AlNb3 (space group Pm-3n, cubic), free-standing 0.77 nm diameter [111] nanowire, Al6Nb18 per period, 24 atoms in total
functional: RPBE on rescaled r2SCAN geometries
remark: not checked against measurements
excess energy over the bulk crystal (0 K): 1.141 eV/atom
excess energy per nominal surface area (0 K): 1.98 J/m²

Al3Pd2 (space group P-3m1, trigonal), free-standing 0.84 nm thick (11-20) film, 4-atomic-layer-thick film
functional: RPBE on rescaled r2SCAN geometries
remark: not checked against measurements
excess energy over the bulk crystal (0 K): 0.286 eV/atom
excess energy per nominal surface area (0 K): 1.18 J/m²

RhSi (space group Pnma, orthorhombic), free-standing 0.77 nm thick (010) film, 5-atomic-layer-thick film
functional: r2SCAN
remark: not checked against measurements; magnetic here, unlike the bulk, perhaps spuriously
excess energy over the bulk crystal (0 K): 0.417 eV/atom
excess energy per nominal surface area (0 K): 1.89 J/m²

Ti (space group P6_3/mmc, hexagonal), free-standing 0.44 nm diameter [0001] nanowire, 4 atoms in one repeat length
functional: RPBE on rescaled r2SCAN geometries
remark: not checked against measurements
excess energy over the bulk crystal (0 K): 2.037 eV/atom
excess energy per nominal surface area (0 K): 2.01 J/m²